Calculated properties

At the PBEsol level, the gallium aluminum nitride GaAl2N3 [#139] (-1.6% biaxial strain in the (001) plane) (remark: without LO-TO splitting) shows a highest Γ-point phonon frequency of 700 cm^-1. At the HSE06 level, the rubidium potassium palladium carbide RbKPdC2 [#156] shows an average volume per atom of 26 Å^3/atom. According to r2SCAN, BTaO4 [#216] has an average high-frequency dielectric constant of 2.537, an orientationally averaged refractive index in the long-wavelength limit of 1.593 and a birefringence (ne − no) of 0.000. According to r2SCAN, Be2Cd3STe4 [Imm2] (at 8 GPa) has an average volume per atom of 24 Å^3/atom. At the PBEsol+SOC level, the Nb-W-Co compound Nb2W3Co4 [#164] shows a density of electronic states g(E) within roughly 0.2 eV on either side of the Fermi level of 1.111 states/eV per atom, a largest atomic spin magnetic moment of 1.495 μB and a largest single-atom μ_orb (magnitude) of 0.119 μB. According to PBEsol, the titanium vanadium molybdenum oxide TiV2MoO6 [#146] (+2.4% biaxial strain in the (11-20) plane, other dimensions held) (remark: doubtful) has a largest atomic spin magnetic moment of 1.318 μB and a mean in-plane stress σ∥ (positive = tensile) of 11.56 GPa. According to mBEEF, the gold chromium sulfide AuCrS2 [#166] (+1% biaxial strain in the (10-10) plane) has a calculated bandgap of 1.2 eV. At the PBEsol level, Cd4ZnSeTe4 [#119] (-1.5% biaxial strain in the (001) plane) (remark: without LO-TO splitting) shows a highest Γ-point phonon frequency of 187 cm^-1. At the PET-OMAD-S (machine-learned potential) level, the Ba-Rh compound Ba2Rh [#164] (on the lattice of Ba2Au) shows a lowest zone-center optical phonon frequency (negative if imaginary) of 55.78 cm^-1. According to PBEsol, the magnesium zinc sulfide MgZnS2 [#156] has a lowest zone-center optical phonon frequency (negative if imaginary) of 73.48 cm^-1, a mean phonon thermal conductivity κph at a temperature of 300 K of 15.31 W m⁻¹ K⁻¹, a phonon thermal conductivity κph in the plane normal to c at 300 K of 16.42 W m⁻¹ K⁻¹, a phonon thermal conductivity along the c-axis at 300 K of 13.09 W m⁻¹ K⁻¹ and a lattice thermal conductivity (κxx + κyy + κzz)/3 at 300 K with one isotope per element of 15.93 W m⁻¹ K⁻¹. At the vdW-DF2 level, the lanthanum tungsten nitride La2WN4 [#70] shows a ΔEf of -1.6 eV atom⁻¹. At the r2SCAN level, SrLaAsS [#160] shows an average volume per atom of 29 Å^3/atom.